## quartz (silica) (P3_221), N_O, most stable geometry for each charge state
DFT-HSE06 results
remark: the supercell may bias an open shell's anisotropy; not checked against measurements
slope of the formation energy with tensile biaxial strain in the (001) plane (charge +1, Fermi level at the valence band top): -6 meV/%
slope of the formation energy with tensile strain under uniaxial stress along [100] (charge +1, Fermi level at the valence band top, minimum over orientations): -15 meV/%
slope of the formation energy with tensile strain under uniaxial stress along [100] (charge +1, Fermi level at the valence band top, maximum over orientations): 5 meV/%

## amorphous In-Ga-Zn-O (In:Ga:Zn = 1:2:1), In atom (bonded to 6 O; 3.93 Å from the defect) at interstitial H (charge -1; as H on metal; nearest metals Ga at 1.6 Å, Ga at 2.4 Å, Ga at 2.7 Å, Ga at 2.8 Å and Zn at 3.4 Å)
LAK on r2SCAN geometries results
remark: such values missed their lab check, which had only other elements; a learned potential made the glass; usually not the lowest form at this charge
quadrupole coupling C_Q of ¹¹⁵In: 133 MHz

## polar orthorhombic Hf0.5Zr0.5O2 (space group 29) with cation-site Sc at 12.5% and compensating O vacancies on 3.12% of the O sublattice, 0 GPa, one Hf14Zr14Sc4O62 quasirandom supercell, lowest of the unconstrained ferroelectric switching paths found, 32 formula units
DFT-PBEsol results
remark: not checked against measurements
switching barrier: 19.3 meV per formula unit

## dissociative ionization of gaseous Ir(SiH3)(CO)3 to Ir(SiH3)(CO)2⁺ + CO + 2e⁻ by electron impact
B2GP-PLYP-D3(BJ)//ωB97X-D3(BJ) results
remark: not checked against measurements
thermochemical threshold energy at 0 K: 9.94 eV

## gaseous Rh(MeCp)(C4H6), C4H6: butadiene
PBE0-D3(BJ) results
shortest Rh-C distance (centre to ligand): 2.092 Å
longest Rh-C distance (centre to ligand): 2.255 Å
intrinsic atomic orbital charge on the central Rh: 0.71 e
Bader charge on the central Rh: 0.49 e

## β-Si3N4(0001) with 6.0 NH2/nm² and 6.0 NH/nm², band of the skeletal bend at C bonded to Mo and O (mixed with the skeletal bend at Mo bonded to five C and N; the lower in wavenumber of 2 such; one mode per cell) at the reacting site after the step Mo(CO)6 → Mo(CO)5* + CO, computational cell 1.5 nm² in area
DFT-PBEsol results
remark: such values missed their lab check in r2SCAN+rVV10; the product may have lower forms
harmonic wavenumber: 476 cm-1

## gaseous TiMeF2⁻, triplet, anion of: difluoro(methyl)titanium
r2SCAN-D4//ωB97X-D3(BJ) results
remark: the singlet is spin-contaminated, so the true gap may differ much; a ground state's spin is unsure
electronic energy of the singlet relative to the triplet: 0.01 eV

## (2×1) Si(100) with F on every dimer atom, one each, etch step (*Si)2SiF2 + H(g) → (*Si)SiHF2 + *Si• (H• breaking the Si-Si back bond; once the site has reacted with 1 F2), periodic surface cell, 1.18 nm² in area
r2SCAN+rVV10 results
remark: this method missed its lab check on barriers; no saddle was found; semilocal DFT tends to lower or remove radicals' barriers
activation barrier (from the start of the path): 0.00 eV

## the gas-phase dissociative ionization e⁻ + MgEtCl → MgCl⁺ + C2H5 + 2 e⁻
ωB97M-V//ωB97X-D3(BJ) results
remark: not checked against measurements
thermochemical threshold energy at 0 K: 10.11 eV

## gas-phase reaction Mg(iBu)2 → Mg(iBu) + iBu
ωB97M(2)//PBE0-D3(BJ) results
remark: not checked against measurements
bond dissociation enthalpy at 298 K: 248.9 kJ/mol

## hafnium nitride (Fm-3m), Ru_Hf
RPBE on r2SCAN geometries results
remark: not checked against measurements
solution energy (against bulk Ru and bulk Hf): 3.84 eV

## reaction TaI* + H* → Ta* + HI* on N-terminated ε-TaN(10-11)
harmonic transition-state theory on rev-vdW-DF2 results
remark: this method missed its lab check on barriers; no saddle, and the path may rise further
log10 of the forward rate constant in s⁻¹ (200 °C, per site at unit coverages): -22.4
log10 of the forward rate constant in s⁻¹ (300 °C, per site at unit coverages): -16.0
log10 of the forward rate constant in s⁻¹ (400 °C, per site at unit coverages): -11.5
log10 of the backward rate constant in s⁻¹ (300 °C, per site at unit coverages): 7.4

## [In(C2H7NO)2(H2O)2]³⁺ complex in water, distorted octahedral, singlet, ligand bound by 2 alcohol OH and 2 amine N, protonated at coordinated alcohol O ×2; ligand, in any protonation state: ethanolamine
ωB97M-V/SMD//B3LYP-D4 with no outer waters results
HOMO energy: -11.451 eV
LUMO energy (may be a diffuse state): 0.029 eV
continuum solvation energy: -1761.8 kJ/mol
dipole moment (about the center of mass): 3.39 D

## hydrogenated amorphous silicon carbonitride (a-SiCN:H, 39 at.% H, Si36N22C28H54 cell), one CH4 molecule, TS at the bottleneck of a single cell, center 1.97 Å from the nearest atom of the guest-free glass, closest contact d(H···H) = 1.70 Å
r2SCAN+rVV10 results
remark: the glass is a bond-switching model
harmonic wavenumber of the guest with the glass held still (7th highest mode): 1350 cm-1
harmonic wavenumber of the guest with the glass held still (8th highest mode): 1340 cm-1
harmonic wavenumber of the guest with the glass held still (9th highest mode): 1300 cm-1
harmonic wavenumber of the guest with the glass held still (10th highest mode): 540 cm-1
harmonic wavenumber of the guest with the glass held still (11th highest mode): 370 cm-1
harmonic wavenumber of the guest with the glass held still (12th highest mode): 340 cm-1

## CH3CH(CH3)NC(CH3)NC(CH2)CH3 adsorbed on Co/Si-terminated CoSi(100)
rev-vdW-DF2 results
remark: this method missed its lab check
formation energy (against CH4(g), NH3(g) and H2(g)): 5.08 eV

## ZrO2 with the monoclinic P21/c structure and dual cation substitution by Gd (3.12%) and Ta (3.12%), zero pressure, one Zr30GdTaO64 SQS
HSE06 on r2SCAN+rVV10 geometries results
remark: not checked against measurements; 4f levels left out
highest filled level relative to the polar Pca21 phase's (aligned at the anions): -0.02 eV
lowest empty level relative to the polar Pca21 phase's (aligned at the anions): -0.13 eV

## stack of SiO2 on 4H-SiC(11-20), heterointerface 1
DFT-r2SCAN results
remark: one small model of the interface; the same calculation in HSE06 missed its lab check
valence band offset (VBM of 4H-SiC less that of amorphous SiO2): 2.00 eV
conduction band offset (CBM of amorphous SiO2 less that of 4H-SiC): 1.76 eV

## gas-phase reaction ZrF4(PH3) → ZrF4 + PH3
a collision-limit estimate on ωB97M-V//PBE0-D3(BJ) results
remark: not checked against measurements; at the collision or kT/h limit
log10 of an upper bound on the high-pressure rate constant in s⁻¹ (300 °C): 13.1

## first transition state in the aqueous cleavage of the Si-N bond of Si(NH2)2(OH)-NHSiH3 (a cluster model of silicon nitride) by H3PO4 with H3O⁺, 3 further explicit waters, etchant at 1 mol/L, its parts already together, associative path; at this point: Si-O forms
ωB97M-V/SMD//B3LYP-D4 results
Si-N Wiberg bond order (bond to the leaving group): 0.87
intrinsic atomic orbital charge on the central Si: 1.85 e
intrinsic atomic orbital charge on the leaving N: -1.19 e
Si-O Wiberg bond order (forming bond): 0.06

## NiAl (CsCl structure) Σ3 (111)[1-10] STGB containing P substituted for Al, 7.04 solute atoms/nm²
PBEsol + Landauer transport results
remark: the same calculation in r2SCAN missed its lab check on pure metals' clean boundaries; may not be converged
specific resistance added to the clean boundary's: 0.724 fΩ m²
specific resistance: 1.40 fΩ m²
mean electron reflection probability: 60.4 %
Landauer conductance per area: 0.4301 ×10¹⁵ S/m²

## wurtzite Al0.75Sc0.25N with Zn on 2.08% of the cation sites and Si on 2.08% of the cation sites, stress-free, one quasi-random Al34Sc12SiZnN48 cell, lowest unconstrained path found for polarization reversal in 48 formula units
HSE06 on r2SCAN+rVV10 geometries results
remark: not checked against measurements
switching barrier: 71.5 meV per formula unit

## electron-induced dipolar dissociation of gaseous Si(SiH3)F3 into F⁻ and Si(SiH3)F2⁺
PBE0-D3(BJ)//ωB97X-D3(BJ) results
remark: not checked against measurements
thermochemical threshold energy at 0 K: 10.92 eV

## gas-phase reaction Si(iBu)Cl3 → SiCl3 + iBu
PBE0-D3(BJ) results
bond dissociation enthalpy at 298 K: 364.1 kJ/mol
reaction entropy at 298 K and 1 bar: 194 J/(mol K)

## La-doped wurtzite GaN with La on 8.33% of cation sites, film orientation (0001), biaxial strain -2%, one Ga44La4N48 SQS, switching path: uniform, via layered hexagonal
DFT (LDA) results
remark: not checked against measurements
switching barrier: 553.0 meV per formula unit
energy of the reversed state relative to the start, with the dopants left in place: 0.9 meV per formula unit
spontaneous polarization (half the charge switched along c): 137.6 μC/cm²

## gas-phase reaction W(NEtMe)5 → W(NEtMe)4 + NEtMe
a collision-limit estimate on PBE0-D3(BJ) results
remark: not checked against measurements
log10 of an upper bound on the high-pressure rate constant in s⁻¹ (200 °C): 1.9
log10 of an upper bound on the high-pressure rate constant in s⁻¹ (300 °C): 5.2
log10 of an upper bound on the high-pressure rate constant in s⁻¹ (400 °C): 7.4

## Pt5InAs (P4/mmm), after r2SCAN structural relaxation
r2SCAN + spin-orbit coupling + Boltzmann transport with a constant mean free path results
remark: the same calculation in r2SCAN missed its lab check; a component's sign depends on the scattering that is assumed
ordinary weak-field Hall coefficient at 295 K (negative if electron-like) (field along a): -1.85 ×10⁻¹⁰ m³/C
ordinary weak-field Hall coefficient at 295 K (negative if electron-like) (field along c): 1.33 ×10⁻¹⁰ m³/C
ordinary weak-field Hall coefficient at 295 K (negative if electron-like) (averaged over directions): -0.790 ×10⁻¹⁰ m³/C

## gas-phase dissociative electron attachment e⁻ + Pt(PMe3) → Pt⁻ + PMe3
r2SCAN-D4//ωB97X-D3(BJ) results
remark: not checked against measurements; includes a large, rough spin-orbit shift
thermochemical threshold energy at 0 K: 1.43 eV

## Gd-doped wurtzite Ga0.75Sc0.25N with Gd on 8.33% of cation sites, zero pressure, one Ga32Sc12Gd4N48 SQS
DFT-r2SCAN results
remark: the same calculation in HSE06 missed its lab check; 4f levels left out
theoretical band gap (counting any defect levels): 2.66 eV

## the gas-phase reaction GeH3(SMe) → GeH2 + MeSH
r2SCAN-D4//PBE0-D3(BJ) results
remark: not checked against measurements; the saddle lies below the separated products
activation enthalpy at 298 K (one step): 176.6 kJ/mol

## the gas-phase dissociation GaMeBr2 → GaMeBr + Br
ωB97M-V//ωB97X-D3(BJ) results
remark: not checked against measurements
bond dissociation energy at 0 K: 3.69 eV

## Zr2NiAs2 (P6_3/mmc), after r2SCAN structural relaxation
r2SCAN + Boltzmann transport with a constant mean free path results
remark: not checked against measurements
transverse orbital magnetoresistance Δρ/ρ (averaged over three axes, with field times mean free path at 100 T nm): 3.1 %
transverse orbital magnetoresistance Δρ/ρ (averaged over three axes, with field times mean free path at 1000 T nm): 110 %
longitudinal orbital magnetoresistance Δρ/ρ (averaged over three axes, with field times mean free path at 100 T nm): 1.4 %
longitudinal orbital magnetoresistance Δρ/ρ (averaged over three axes, with field times mean free path at 1000 T nm): 20 %

## CH3CHO(ads) on Cu(111)
optB88-vdW//rev-vdW-DF2 results
remark: the same calculation in rev-vdW-DF2 missed its lab check
adsorption energy (negative if bound): -0.41 eV
formation energy (against CH4(g), H2O(g) and H2(g)): 2.08 eV